First-principles data

crystal & symmetry & case & method & result \\
\hline
Ac2SeSBr2 & P-4m2, tetragonal & +1.5% (001) biaxial strain, out-of-plane dimension fixed & HSE06 hybrid DFT & computed smallest direct gap 4.169 eV \\
MoCo2 intermetallic & Immm, orthorhombic & (001) plane strained biaxially by +2% & BLYP & density of states within about 0.2 eV of the Fermi level 1.392 states/eV per atom; mean Fermi velocity 2.672 10⁵ m/s; spin polarisation near the Fermi level -41.33 %; largest spin moment on one atom 0.697 μB \\
AgInSTe & Cc, monoclinic & - & MACE-MPA-0 (machine-learned potential) & bulk modulus 40 GPa \\
InAs & P63/mmc & - & PET-OMAD-S (machine-learned potential) & highest zone-centre vibration of the computed cell 164.0 cm⁻¹ \\